First-principles data

formula & symmetry & system & method & remark & result \\
\hline
copper germanium sulfide & Imm2 & +1.2% uniaxial strain along [001] & r²SCAN+rVV10 & - & average DOS within approximately ±0.2 eV of the Fermi level 0.053 states/eV per atom; strain energy 0.458 meV per atom; uniaxial stress (tension positive) 0.688 GPa \\
CdNa$_{2}$Se$_{4}$Si & I$\bar{4}$2m & - & r²SCAN+D3(BJ) & - & volume per atom 23.2 Å³ per atom \\
AuCu$_{2}$La & P4/mmm & - & r²SCAN+D3(BJ)-ATM+SOC & - & heat of formation 0.03 eV atom⁻¹ \\
Ba2N2H & C2/c & - & HSE06 & - & average DOS within approximately ±0.2 eV of the Fermi level 0.141 states/eV per atom; Hill-averaged shear modulus G$_{H}$ 18.80 GPa; VRH-averaged elastic modulus E 47.15 GPa; Voigt-Reuss-Hill Poisson ratio ν$_{VRH}$ 0.254; longitudinal wave velocity of the polycrystalline aggregate 3.430 km/s; isotropic aggregate V$_{S}$ 1.969 km/s \\
BiCa & P6$_{3}$/mmc & +1.6% biaxial strain in the (0001) plane & r2SCAN & - & volume per atom 35.8 Å³ per atom \\
Pd$_{2}$Ta & Immm & - & HSE06 & without LO-TO splitting & ω$_{max}$(Γ) 210 cm-1 \\
CsScTe$_{2}$ & R$\bar{3}$m & - & HSE06 & - & calculated band-gap energy 1.62 eV \\
HgZn3SSe3 & Cm & - & r2SCAN & - & calculated band-gap energy 1.03 eV \\
AuCsKP & Ama2 & on the lattice of RbKAuP & r2SCAN & - & calculated smallest direct gap 1.273 eV \\
δ-AuSn & P63/mmc & -0.5% uniaxial strain along [0001] & GAM & - & lowest zone-centre optic mode frequency (negative when imaginary) 49.05 cm-1 \\
BNbSe & R$\bar{3}$m & +1.5% uniaxial strain along [1-100] & r²SCAN+D3(BJ) & - & volume per atom 15.1 Å³ per atom \\
Mn$_{4}$NbPb & F$\bar{4}$3m & - & HSE06 & without LO-TO splitting & ω$_{max}$(Γ) 352 cm-1 \\